Computed values

Task: estimate the r2SCAN result for A15 V3As (space group Pm-3n).
Answer: ε_1 at 633 nm 3.5 and ε_2 at 633 nm 40

Q: What does r2SCAN give for intermetallic ZrCoIrAl (space group F4̄3m, #216)?
A: The ε_1 at 633 nm is 14 and the ε_2 at 633 nm is 13.

Task: estimate the r2SCAN result for intermetallic MgRu₅Al₆ (space group Immm, #71).
Answer: ε_1 at 633 nm 0.52 and ε_2 at 633 nm 21

Task: estimate the r2SCAN result for intermetallic SrMg₂Ir₂ (space group I4/mmm, #139).
Answer: ε_1 at 633 nm 11 and ε_2 at 633 nm 26

Task: estimate the r2SCAN result for intermetallic Rh₃Sn (space group P6₃/mmc, #194).
Answer: ε_1 at 633 nm -4.4 and ε_2 at 633 nm 29

Q: What does r2SCAN give for FeNiPdPt (space group I-4m2)?
A: The ε_1 at 633 nm is -11 and the ε_2 at 633 nm is 35.

Q: What does r2SCAN give for intermetallic YSn₃ (space group I4/mmm, #139)?
A: The ε_1 at 633 nm is -18 and the ε_2 at 633 nm is 24.

Task: estimate the r2SCAN result for intermetallic YHfCu₁₀ (space group Pmmm, #47).
Answer: ε_1 at 633 nm -8.7 and ε_2 at 633 nm 12

Task: estimate the r2SCAN result for intermetallic CaAu₆Zn₆ (space group Immm, #71).
Answer: ε_1 at 633 nm -18 and ε_2 at 633 nm 16

Task: estimate the r2SCAN+rVV10 result for mitrofanovite Pt₃Te₄.
Answer: ε_1 at 633 nm -7.6 and ε_2 at 633 nm 28

Q: What does r2SCAN give for LaAu₂GeSi (space group I4mm, #107)?
A: The ε_1 at 633 nm is 5.0 and the ε_2 at 633 nm is 19.

Task: estimate the r2SCAN result for intermetallic Rh₂IrPt (space group Pmmm, #47).
Answer: ε_1 at 633 nm -32 and ε_2 at 633 nm 31

Task: estimate the r2SCAN result for V4WFe5 (space group P4/mmm).
Answer: ε_1 at 633 nm 0.96 and ε_2 at 633 nm 18

Task: estimate the r2SCAN result for intermetallic K₃Au₅In (space group Imma, #74).
Answer: ε_1 at 633 nm -1.7 and ε_2 at 633 nm 18

Q: What does r2SCAN give for Ba2PtInO6 (space group Fm-3m)?
A: The ε_1 at 633 nm is 4.4 and the ε_2 at 633 nm is 2.3.

Task: estimate the r2SCAN result for intermetallic Ba₃Rh₂In₄ (space group C2/m, #12).
Answer: ε_1 at 633 nm -3.1 and ε_2 at 633 nm 14